Computed values

Task: estimate the r²SCAN+rVV10 result for a substitutional arsenic impurity at the selenium site in orthorhombic GeSe.
Answer: no. of unpaired electrons for defect charge 0 1, no. of unpaired electrons for defect charge -1 0.0 and As site-projected magnetic moment inside the PAW augmentation sphere, defect charge 0 0.13 μB

Q: What does r2SCAN meta-GGA give for an O atom (bonded to 2 In and 1 Ga at 1.84 to 2.15 Å) in reduced-density amorphous InGaZnO4 (ρ = 5.53 g cm⁻³) (non-defective cell, melt-quench realization 2) (remark: such values missed their lab check; a learned potential made the glass)?
A: The NQCC C_Q for ¹⁷O is 5.19 MHz and the asymmetry parameter η of the electric field gradient tensor is 0.15.

Q: What does r²SCAN+rVV10 give for a free-standing (100) slab of nonpolar orthorhombic (Pbcn) ZrO2 with 6 cation layers (hkl for a 5.0 × 5.6 × 5.2 Å cell, ε_biax = -1.5%, bare) (remark: not checked against measurements)?
A: The bulk energy change from the unstrained monoclinic (P21/c) phase to the parent crystal at the slab's strain is 141.4 meV per cation.

Q: What does r2SCAN meta-GGA give for (111) cleavage with O occupying interstitial sites on the fracture plane in Cu (Fm-3m) (1 O per 4 primitive in-plane unit cells (planar density 4.52 × 10¹⁴ cm⁻²), electrically neutral cell, cleaved between layers initially 2.06 Å apart, O on the relaxed fracture surface)?
A: The electron work function (of the face with O) is 5.7 eV.

Q: What does r²SCAN ΔSCF give for an In atom (with a share of the trapped electrons; neighbours O at 2.08, 2.12 and 2.17 Å; nearest metal Zn at 2.58 Å; 1.5 Å from the defect) at an O vacancy (charge 0; the missing O was bonded to 1 In and 3 Zn; nearest metals In at 1.5 Å, Zn at 1.8 Å, Zn at 1.9 Å, Zn at 2.6 Å and Zn at 3.0 Å) in a-InGaZnO (In:Ga:Zn = 5:1:6) (remark: not checked against measurements; a learned potential made the glass)?
A: The ΔBE(In 3d) relative to the In mean in the defect-free film is -0.26 eV.

Task: estimate the r²SCAN-D4//ωB97X-D3(BJ) result for the gas-phase dissociative ionization e⁻ + Mg(NH2)(OtBu) → Mg(NH2) + OtBu⁺ (rearranged) + 2 e⁻ (remark: not checked against measurements).
Answer: thermodynamic threshold energy at 0 K 9.86 eV

Task: estimate the PBEsol ΔSCF on r²SCAN+rVV10 geometries result for a C atom (in C5MoO5; bonded to O and Mo; one of 2 alike) of reacted Mo(CO)6 (split into C5MoO5 (on Al and Ru) and CO (on Al and Ru)) on bare RuAl(110) (coverage 1.00 per nm²) (remark: not checked against measurements; other products may be lower).
Answer: chemical shift ΔEb of the C 1s photoelectron line after adding the work function of the surface without adsorbates, taking C attached to O and Mo in gas-phase Mo hexacarbonyl as zero -2.82 eV

Task: estimate the LAK + Boltzmann transport result for Rh/Si-terminated B20 RhSi(100) with a flat, clean surface (cut with its top layer 0.89 Å above the next (Rh/Si) layer, primitive surface cell) (remark: the same calculation in r2SCAN missed its lab check on pure metals; leaves out conduction by topological surface states).
Answer: surface diffuseness 1 − p (0 = fully specular) 0.182, excess resistivity × film thickness per surface, thick-film limit, mean over current directions 24.34 μΩ cm nm, surface-scattering resistivity × thickness per surface of a thick film, for transport along the more conductive of two perpendicular surface axes 23.88 μΩ cm nm, contribution of one surface to (ρ_film − ρ_bulk)·t at large thickness t, along the higher-resistivity of two orthogonal in-plane transport directions 24.80 μΩ cm nm, fraction of drift momentum lost in electron scattering, 1 - p, before relaxation (0 if specular) 0.185 and slope of film resistivity versus inverse thickness per surface, thick-film limit, if surface scattering were fully diffuse 133.70 μΩ cm nm

Task: estimate the r²SCAN ΔSCF on r²SCAN+rVV10 geometries result for a surface Mo atom (bonded to O and 10 Mo, and to O of the adsorbate; 1.0 Å below the adsorbate-free surface's top heavy atom) beside intact adsorbed CO2 on Mo(110), with half a layer of O in threefold hollows (2×1) (coverage 0.89 per nm²).
Answer: EB(Mo 3d5/2) (EF = 0, calibrated to one experimental line) 228.31 eV, Mo 3d5/2 CLS relative to the substrate component 0.41 eV, initial-state contribution to the substrate-referenced molybdenum 3d5/2 binding-energy shift 0.53 eV and Mo 3d5/2 final-state shift vs. the substrate line -0.12 eV

Q: What does ωB97X-D3(BJ) give for gaseous C6F6⁻ (doublet, anion of: hexafluorobenzene)?
A: The zero-point energy is 1.310 eV.

Q: What does r²SCAN+rVV10 give for a gain peak (mostly the scissor of PH2 bonded to Si) in the infrared difference spectrum (after less before, reacting groups only, field normal to the surface, 20 cm-1 line width) of the step PH3(g) → PH2* + H* (at an adatom and the nearest rest atom (bare Si and bare Si)) on clean Si(111)-2×2 with adatoms (1.5 nm² cell) (remark: not checked against measurements; this method's intensities are noisy on Si and Ge, and weak ones by twofold or more; the product may have lower forms)?
A: The increase in infrared intensity per cell (equivalent single line of the same height) is 1.7 km/mol.

Task: estimate the RPBE result for Mo substituting for Al at the Σ3 (112)[1-10] symmetric tilt grain boundary in CsCl-type NiAl (one solute atom per 0.80 nm²) (remark: not checked against measurements).
Answer: change in Griffith work of interfacial separation per solute atom (Rice-Wang, negative if embrittling), solute at the energetically preferred site on either fracture surface -0.18 eV

Task: estimate the ωB97M-V//r²SCAN+rVV10 result for AlMe3 adsorbed on hydroxylated α-Al2O3(0001), with 15.3 bridging OH per nm² (coverage 0.73 per nm², intact) (remark: not checked against measurements).
Answer: adsorption energy referenced to half a gas-phase Al2Me6 dimer -1.22 eV

Q: What does optB86b-vdW give for MgCl2 on H-MoTe2 (antiparallel heterobilayer, AbA BaC stacking) (registry given bottom first, anions in caps, strained to a shared lattice constant a) (remark: not checked against measurements)?
A: The electrostatic potential of the top vacuum region relative to the bottom one is 166.3 mV, the interlayer shear mode of rigid layers is 16.5 cm^-1 and the rigid-layer compressional mode frequency is 34.6 cm^-1.

Q: What does RPBE on rescaled r²SCAN geometries give for a free-standing 1.15 nm thick (111) film of Ta (Im-3m) (12 atomic layers, 300 K, current along [1-21]) (remark: not checked against measurements; functionals differ widely on its moments)?
A: The Sharvin conductance per unit width is 8.30 G₀/nm, the G_ballistic/A is 0.556 ×10¹⁵ S/m², the specific ballistic conductance (G/A) divided by its bulk value is 0.327 and the bulk-normalized conductivity (CRTA, same τ as bulk) is 0.121.

Task: estimate the DD-PBE0 + transition-state theory with r²SCAN prefactors result for H interstitial in amorphous In-Ga-Zn-O (In:Ga:Zn = 3:1:1) (remark: a learned potential made the glass; the activation energy is too high, to judge by measurements).
Answer: inter-sample standard deviation of the diffusivity activation energy, charge state +1, between 100 and 400 °C 0.13 eV

Task: estimate the r2SCAN meta-GGA result for Co-substituted m-phase ZrO2 (P21/c) with a Co cation fraction of 6.25% and a compensating O-vacancy fraction of 3.12% (zero pressure, one Zr30Co2O62 SQS) (remark: not checked against measurements).
Answer: energy difference from the polar Pca2_1 phase, E − E(Pca2_1) -54.2 meV per formula unit

Q: What does r2SCAN meta-GGA give for wz-AlN with a cation-site Er concentration of 33.3% (zero pressure, one Al32Er16N48 SQS) (remark: the same calculation in r2SCAN+rVV10 missed its lab check)?
A: The electromechanical coupling coefficient k_t² is 13.4 %.

Q: What does PBE0-D3(BJ)//ωB97X-D3(BJ) give for gaseous Si(NSi2H6) (name: (disilylamido)silicon) (remark: not checked against measurements)?
A: The ionization energy without geometry relaxation is 6.82 eV, the adiabatic IE is 6.43 eV, the E(neutral) − E(anion) with both at the neutral equilibrium geometry is 0.67 eV, the adiabatic electron affinity EA_ad is 0.98 eV and the vertical detachment energy (VDE) of the anion is 1.25 eV.

Task: estimate the r²SCAN+rVV10//rev-vdW-DF2 result for the reaction RhCp(CO)2* → Rh(cyclo[CCHCHCHCH])(CO)2* + H* on Rh(111) precovered with 5.1 O per nm² (1.57 nm² cell) (remark: the same calculation in rev-vdW-DF2 missed its lab check on clean surfaces' barriers; the slab's lower magnetic state isn't used).
Answer: activation energy (Ea) relative to the adsorbed reactant state 1.18 eV, apparent activation barrier, referenced to the gas-phase reactant -2.03 eV and change in transition-state energy from the clean surface, with both energies relative to the gas 1.17 eV

Q: What does optB88-vdW//rev-vdW-DF2 give for the (010) surface of ZrSi2 (Cmcm) (outer planes as cut: Si2/Zr/Si/Si at depths of 0.0/2.1/2.9/4.5 Å, axes: 3.7 × 14.8 × 3.7 Å) (remark: not checked against measurements)?
A: The electron work function is 5.4 eV.
Measurements on ZrSi2 (Cmcm) find a work function of 3.8 eV (298 K).

Q: What does ωB97M(2)//PBE0-D3(BJ) give for the gas-phase reaction AsEt3 → AsHEt2 + C2H4 (remark: not checked against measurements)?
A: The ΔH‡ (298 K), one step is 282.6 kJ mol⁻¹.

Q: What does B3LYP-D4/C-PCM with no outer waters give for the aqueous species In(C2H4NO2)(H2O)4²⁺ (octahedral, singlet, ligand bound by 1 O on N and 1 carbonyl O, protonated at amide N; ligand, in any protonation state: acetohydroxamate)?
A: The bond length from In to the ligand's O on N is 2.135 Å, the bond length from In to the ligand's carbonyl O is 2.170 Å, the shortest In–OH2 bond length is 2.205 Å and the longest In–OH2 bond length is 2.240 Å.

Task: estimate the RPBE//rev-vdW-DF2 result for Al(CH3CH(CH2)CH3)2I* → Al(CH3CH(CH2)CH3)2* + I* on the Al-terminated γ-TiAl(110) surface (remark: only an estimate, as no saddle converged; the top lies below the separated reactants or products).
Answer: activation energy (Ea) relative to the adsorbed reactant state -0.02 eV and apparent activation barrier, referenced to the gas-phase reactant -0.09 eV

Q: What does DFT-LDA give for an antiparallel bilayer of CdBr2 on InSe sliding from AbbA BaC to AbbA CbA stacking (registry given bottom first, anions in caps, strained to a shared lattice constant a) (remark: not checked against measurements; the LDA lacks long-range dispersion)?
A: The interlayer binding energy (in AbbA CbA stacking) is 8.55 meV/Å².

Q: What does r2SCAN meta-GGA give for an aluminum vacancy in Pd2Al3 (P-3m1) (remark: this method missed its lab check on diffusion in compounds)?
A: The Em in the basal plane is 1.14 eV, the Q⊥c (formation plus migration), stoichiometric crystal at 300 °C is 3.12 eV, the c-axis migration barrier is 1.18 eV and the activation energy for diffusion along c (formation + migration), stoichiometric crystal at 300 °C is 3.16 eV.

Q: What does r²SCAN+rVV10 give for wurtzite-type ZnS (stress-free, single domain) (remark: not checked against measurements)?
A: The 33 component of the piezoelectric stress tensor e is 0.21 C/m2, the 31 component of the piezoelectric stress tensor e is -0.17 C/m2, the 15 component of the piezoelectric stress tensor e is -0.13 C/m2 and the thin-film piezoelectric stress constant e31,f (clamped) is -0.24 C/m2.

Task: estimate the r²SCAN+rVV10 result for the 180° (100) wall between ferroelectric domains of Pca21 orthorhombic Hf0.5Zr0.5O2 (with the tetragonal pattern reversed and the polar layers in register, cations ordered in planes that alternate along a) (remark: not checked against measurements).
Answer: wall energy 242.5 mJ/m², barrier for the whole wall to move one step with oxygen crossing the cation plane 51.9 mJ/m², ΔP across the wall, with O crossing the cation plane 134.2 μC/cm² and interfacial expansion normal to the DW -5 pm

Task: estimate the RPBE on rescaled r²SCAN geometries result for a freestanding 0.84-nm-thick (111)-oriented thin film of PtAl (P213) (thickness: 12 atomic layers, surfaces: nonequivalent, top termination: Pt, cut 0.87 Å above the next Al layer, temperature: 300 K, current direction: [1-21]) (remark: not checked against measurements).
Answer: Sharvin conductance per unit width 3.33 G₀/nm, G_ballistic/A 0.301 ×10¹⁵ S/m², specific ballistic conductance (G/A) divided by its bulk value 1.30 and bulk-normalized conductivity (CRTA, same τ as bulk) 0.729

Task: estimate the r2SCAN meta-GGA result for layered hexagonal (held flat) AlN with Sc on 8.33% of the cation sites (clamped to the wurtzite phase's (0001) plane at 0% biaxial strain, one quasi-random Al44Sc4N48 cell) (remark: not checked against measurements).
Answer: a-axis lattice constant 3.145 Å and c-axis length 4.432 Å

Task: estimate the one-shot HSE06 on r²SCAN+rVV10 orbitals and geometries result for an unsupported 2-cation-layer HfO2 (110) slab cleaved from the tetragonal P42/nmc phase (indexed with a = 3.6 Å, b = 3.6 Å, c = 5.2 Å, no adsorbates, symmetry imposed) (remark: not checked against measurements).
Answer: bulk energy of the parent phase with respect to monoclinic P21/c bulk 155.5 meV per cation

Task: estimate the r²SCAN-D4/SMD//B3LYP-D4 result for aqueous-phase rupture of the Si–O linkage in Si(OH)3-OSi(OH)3, a cluster mimicking SiO2, by OH⁻ in the presence of N(CH3)4⁺ (3 additional explicit water molecules, 1 M preassociated etchant, associative pathway) (remark: this method missed its lab check; the change with temperature is unreliable).
Answer: decadic logarithm of the Eyring–Polanyi rate per bond in s⁻¹ at 80 °C with the pre-formed etchant complex at 1 mol dm⁻³ 4.9